Simulation summary

tetragonal PbCuSe$_{2}$ [P4/mmm] by r²SCAN+D3(BJ) -> calculated E$_{gap}$ 0.00 eV
Cd2HgSeTe2 [P3m1], -0.75% biaxial strain in the (0001) plane by PBEsol0 (remark: doubtful: the run may have ended in a false, metastable or unconverged electronic or spin state) -> calculated E$_{gap}$ 0.00 eV
Zn2SeS [P-4m2], +2% biaxial strain in the (001) plane, other dimensions held by HSE06 -> calculated E$_{gap}$ 2.34 eV
stannite copper zinc tin sulphide, under uniaxial strain of +1% in the [001] direction by PBE -> calculated E$_{gap}$ 0.00 eV